## SrMg2F6 (P-31m)
r2SCAN results
convex hull distance ΔE_hull: 21 meV atom⁻¹
cohesive energy E_c: 5.11 eV/atom
mass per unit volume: 3.39 g/cm^3

## CuY3O6 (P-1)
r2SCAN+SOC results
remark: The undoped crystal's own electrons and holes change the coefficient by 10 μV/K or more up to 10¹⁸ per cm³ at 900 K, and the second set's often at heavier doping and lower temperature too. Those values hang on the gap, and on giving electrons and holes the same relaxation time. r2SCAN usually makes a gap too narrow. HSE06 gives these bands a gap of 2.26 eV
intrinsic carrier concentration at 600 K: 1.2e+16 per cm³
intrinsic carrier concentration at 900 K: 8.3e+17 per cm³

## IrSc3O6 (R-3), n-type carriers
HSE06+SOC results
maximum S²σ/τ at 300 K: 16 ×10¹⁰ W/(m K² s)
maximum S²σ/τ at 600 K: 18 ×10¹⁰ W/(m K² s)
maximum S²σ/τ at 900 K: 18 ×10¹⁰ W/(m K² s)

## SbS2 (C2/m)
r2SCAN+SOC results
remark: The undoped crystal's own electrons and holes change the coefficient by 10 μV/K or more up to 10¹⁹ per cm³ at 900 K, and the second set's often at heavier doping and lower temperature too. Those values hang on the gap, and on giving electrons and holes the same relaxation time. r2SCAN usually makes a gap too narrow. HSE06 gives these bands a gap of 1.34 eV
undoped thermopower at 600 K with ∇T along the direction of best electrical conduction: -505 uV/K
undoped thermopower at 900 K with ∇T along the direction of best electrical conduction: -373 uV/K
S (undoped, second-best conducting axis, 600 K): 3 uV/K
S (undoped, second-best conducting axis, 900 K): 30 uV/K
intrinsic Seebeck coefficient along the least conductive principal axis at 600 K: 66 uV/K
intrinsic Seebeck coefficient along the least conductive principal axis at 900 K: 37 uV/K

## TiCr2NiO6 (R3)
r2SCAN+U results
average on-site IFC (Ni): 199 N/m
average on-site IFC (Cr): 349 N/m
average on-site IFC (Ti): 347 N/m
average on-site IFC (O): 229 N/m

## NbSbF10 (P-1)
r2SCAN+rVV10 results
calculated smallest direct gap: 5.46 eV
calculated E_g^SOC: 5.45 eV

## Al2PbO4 (Ama2)
r2SCAN results
P_sp: 98.7 μC/cm²
ferroelectric switching barrier (upper bound): 144 meV atom⁻¹
upper bound on the polar well depth: 110 meV atom⁻¹
intrinsic coercive field E_c (upper bound): 57.9 MV/cm
energy of the nonpolar reference structure relative to the polar phase: 110 meV atom⁻¹

## Zn3Ti3N (Fd-3m), 1s core orbital of nitrogen, reference: TiN, in space group 225
r2SCAN results
core-electron binding energy (CEBE) measured from the Fermi level: 396.94 eV
core-level shift: -0.23 eV
initial-state shift: -0.26 eV
screening correction to the initial-state core-level shift: 0.03 eV

## olivine-type HoNaGeO4, evaluated at temperature T = 600 K
r2SCAN results
percentage ratio of third-order to harmonic forces under classical thermal sampling: 22
percentage contribution of four-phonon processes to the scattering of heat-carrying phonons: 10
percent of lattice heat conduction due to interband phonon tunneling: 17

## Bi3Ba2RbO9 (P-3m1)
r2SCAN results
remark: has imaginary modes
minimum phonon frequency (negative if imaginary): -51 cm-1

## AgYSe2 (P212121), n-type carriers
r2SCAN+SOC results
maximum S²σ/τ at 300 K: 10 ×10¹⁰ W/(m K² s)
maximum S²σ/τ at 600 K: 24 ×10¹⁰ W/(m K² s)
maximum S²σ/τ at 900 K: 41 ×10¹⁰ W/(m K² s)

## TaMn2S6 (C2/m)
r2SCAN+rVV10 results
one-dimensional r.m.s. amplitude of vibration of manganese atoms at 0 K: 0.045 angstrom
one-dimensional r.m.s. amplitude of vibration of tantalum atoms at 0 K: 0.038 angstrom
one-dimensional r.m.s. amplitude of vibration of sulfur atoms at 0 K: 0.051 angstrom

## Mg2In2Te5 (P-3m1)
r2SCAN+rVV10 results
remark: without LO-TO splitting
highest Γ-point phonon frequency: 253 cm-1

## Zn3SmP3 (P63/mmc)
r2SCAN results
remark: has imaginary modes; without LO-TO splitting
highest Γ-point phonon frequency: 350 cm-1

## Sc2S3 (C2/c), evaluated at temperature T = 300 K
r2SCAN results
median mean free path of heat carriers: 42 nm
median velocity of the phonons responsible for heat conduction: 3.3 km/s
median relaxation time of heat-carrying phonons: 11 ps

## TaCa2N3 (Cmc21), evaluated at temperature T = 300 K
r2SCAN results
percentage ratio of third-order to harmonic forces under classical thermal sampling: 14
percentage contribution of four-phonon processes to the scattering of heat-carrying phonons: 3
percent of lattice heat conduction due to interband phonon tunneling: 1

## ordered MoTe1.5Se0.5 (P3m1)
r2SCAN+rVV10 results
one-dimensional r.m.s. amplitude of vibration of molybdenum atoms at 0 K: 0.033 angstrom
one-dimensional r.m.s. amplitude of vibration of tellurium atoms at 0 K: 0.034 angstrom
one-dimensional r.m.s. amplitude of vibration of selenium atoms at 0 K: 0.038 angstrom

## Li2AlO4B (P21/c)
r2SCAN results
one-dimensional r.m.s. amplitude of vibration of lithium atoms at 0 K: 0.082 angstrom
one-dimensional r.m.s. amplitude of vibration of aluminum atoms at 0 K: 0.045 angstrom
one-dimensional r.m.s. amplitude of vibration of boron atoms at 0 K: 0.054 angstrom
one-dimensional r.m.s. amplitude of vibration of oxygen atoms at 0 K: 0.058 angstrom

## IOF3 (P212121)
r2SCAN and r2SCAN+rVV10 results
refractive index for light polarized along the a axis: 1.754
refractive index n_b (E ∥ b): 1.663
n (E ∥ c): 1.745

## Mo2MgO7 (P21)
r2SCAN results
remark: has imaginary modes
high-frequency dielectric constant: 2.98
refraction index: 1.73
double refraction: 0.112
normal-incidence reflectance below the band gap: 0.071
clamped-ion polarisability: 15.1 Å³ per formula unit
highest LO frequency of the IR-active modes: 1020 cm-1

## ordered Sr0.25Ca0.75Se (Cmmm)
r2SCAN and r2SCAN+rVV10 results
highest LO frequency of the IR-active modes: 262 cm-1

## PtCu2Y2Ba3O10 (C2/m)
r2SCAN and HSE06 results
highest LO frequency of the IR-active modes: 669 cm-1

## HfSrBaS4 (I4mm)
r2SCAN+rVV10 results
remark: has imaginary modes
minimum phonon frequency (negative if imaginary): -72 cm-1
maximum phonon frequency: 486 cm-1
highest longitudinal-optic mode frequency at the Brillouin zone centre: 443 cm-1

## ordered Ba0.5Ca0.5O (Pnma), n-type carriers
r2SCAN+SOC results
highest power factor normalised by the relaxation time at 600 K with a Seebeck coefficient of magnitude no less than 100 microvolts per K: 10 ×10¹⁰ W/(m K² s)

## Sr2BaAs2 (P-3m1)
r2SCAN+SOC results
900 K thermoelectric power (TEP) without doping: -606 uV/K

## AgPdF6 (P-1), at 300 K
r2SCAN results
median speed of heat-carrying phonons along the lowest-κ direction: 1.7 km/s
median phonon lifetime (heat-carrying modes, minimum-κ direction): 4.9 ps

## ordered Mg0.8Hg0.2S (R3m)
r2SCAN+SOC results
σ_aa/τ at zero doping and T = 900 K: 0.00021 ×10¹⁸ per Ω m s
σ_c/τ (undoped, 900 K): 2.5e-05 ×10¹⁸ per Ω m s

## ordered GeTe0.75Se0.25 (R3m)
r2SCAN+rVV10 and r2SCAN results
Froehlich coupling parameter of the electron polaron: 0.268
E_b (electron polaron): 4.9 meV
polaron effective mass m*_p (electron): 0.31 m₀
average LO phonon energy: 18 meV

## Au5K (P6/mmm)
PBEsol+SOC results
electron–phonon mass-enhancement parameter λ: 0.24
share of the total EPC constant due to the three lowest-frequency phonon branches: 30 %
T_c: 0.00 K
anisotropic superconducting transition temperature: 0.00 K
electronic heat capacity coefficient renormalised by electron-phonon coupling: 4.2 mJ/(K² mol of formula units)
total DOS at the Fermi level (both spins): 0.24 per eV per atom

## RbFe(HPO3)2 (P63mc)
r2SCAN+U and HSE06 results
remark: signs depend on the cell's orientation
piezoelectric coefficient d15: 11.2 pC/N
piezoelectric coefficient d31: -0.7 pC/N
piezoelectric coefficient d33: 7.8 pC/N

## Na2S5 (Pnma)
r2SCAN+SOC results
intrinsic carrier concentration at 900 K: 2.5e+15 per cm³

## SrGe2P2 (P42mc)
r2SCAN results
vibrational free energy F_vib at T = 50 K: 35 meV atom⁻¹
vibrational free energy F_vib at T = 100 K: 31 meV atom⁻¹
vibrational free energy F_vib at T = 200 K: 13 meV atom⁻¹
vibrational free energy F_vib at T = 298 K: -16 meV atom⁻¹
vibrational free energy F_vib at T = 600 K: -146 meV atom⁻¹
vibrational free energy F_vib at T = 1000 K: -377 meV atom⁻¹